DFT results

At the r2SCAN+rVV10 level, the reaction O-H* + Zr(NMe2)4 → O-Zr(NMe2)3* + HNMe2 (first ligand exchange) on hydroxylated monoclinic HfO₂(001) surface bearing 7.6 bridging OH per nm² (computational cell spanning 1.06 nm^2) shows a length of the new zirconium–oxygen bond in the reaction product of 2.14 Å.